DFT results

Calculations on Zr substituting for Al ($\mathrm{Zr_{Al}}$) in AlIn$_3$O$_6$ (R3, #146) (1 in every 4 substituted) with PBE (remark: doubtful) yield an energy of substitution of -0.76 eV.
With BLYP, we obtain for Mo substituting for Fe ($\mathrm{Mo_{Fe}}$) in FeLiP (P4/nmm, #129) (1 in every 8 substituted) (remark: doubtful: it includes the strain energy of another functional's geometry) an energy of substitution of 1.06 eV.
With LAK, we obtain for Sb substituting for Ge ($\mathrm{Sb_{Ge}}$) in CGe$_2$Si (P$\bar{4}$m2, #115) (1 in every 16 substituted) (remark: doubtful: it includes the strain energy of another functional's geometry) an energy of substitution of 1.28 eV.
With LDA, we obtain for As substituting for P ($\mathrm{As_{P}}$) (site 1 of 2) in cubic magnesium phosphide (1 in every 16 substituted) (remark: doubtful) an energy of substitution of 0.15 eV.
Calculations on Cd substituting for In ($\mathrm{Cd_{In}}$) in BInN$_2$ (P$\bar{4}$m2, #115) (1 in every 8 substituted) with BLYP (remark: doubtful: it includes the strain energy of another functional's geometry) yield an energy of substitution of 0.34 eV.
With PBE, we obtain for Co substituting for Si ($\mathrm{Co_{Si}}$) (next to 4 Ge) in GeSi (Amm2, #38) (-1.2% biaxial strain in the (100) plane (cubic {110}), 1 in 16 substituted) an energy of substitution of 1.37 eV.
Calculations on Bi substituting for Se ($\mathrm{Bi_{Se}}$) in Hg$_3$SeTe$_2$ (P3m1, #156) (1 in every 4 substituted) with LDA yield an energy of substitution of 1.07 eV.
Calculations on Co substituting for Os ($\mathrm{Co_{Os}}$) in Os$_2$Si$_2$Th (I4/mmm, #139) (1 in every 10 substituted) with SevenNet-l3i5 (machine-learned potential) yield an energy of substitution of -0.10 eV.
Calculations on Si substituting for Al ($\mathrm{Si_{Al}}$) in alpha-aluminium fluoride (1 in every 8 substituted) with PBE+D3 (remark: doubtful: it includes the strain energy of another functional's geometry) yield an energy of substitution of 5.81 eV.
With PBE, we obtain for Cd substituting for Sb in Pt2Bi3Sb (R-3) (1 in 4) (remark: doubtful: it includes the strain energy of another functional's geometry) an energy of substitution of 0.97 eV.
With PBEsol, we obtain for Se substituting for S ($\mathrm{Se_{S}}$) in Tl$_3$VS$_4$ (thallium vanadium sulfide) (I$\bar{4}$3m, #217) (1 in every 16 substituted) an energy of substitution of 0.22 eV.
Calculations on Au substituting for Pt ($\mathrm{Au_{Pt}}$) in PtRhW$_6$ (P4/mmm, #123) (1 in every 4 substituted) with PBE (remark: doubtful: it includes the strain energy of another functional's geometry) yield an energy of substitution of 1.18 eV.
Calculations on O substituting for N (next to 2 Nb and 4 Ti) in Ti4NbN5 (C2/m) (1 in 15) with SevenNet-l3i5 (machine-learned potential) yield an energy of substitution of -1.16 eV.
Calculations on Bi substituting for Se ($\mathrm{Bi_{Se}}$) (next to 3 Cd and 1 Zn) in CdSe$_2$Zn (P3m1, #156) (1 in every 16 substituted) with PBEsol yield an energy of substitution of 2.55 eV.
Calculations on O substituting for N (next to 3 In and 3 Sc) in Sc2InN3 (P-3m1) (1 in 12) with PBE yield an energy of substitution of -2.44 eV.
Calculations on Pt substituting for Pd ($\mathrm{Pt_{Pd}}$) in Cd$_3$Pd (Pm$\bar{3}$m, #221) (1 in every 8 substituted) with PBE (remark: doubtful: it includes the strain energy of another functional's geometry) yield an energy of substitution of 0.16 eV.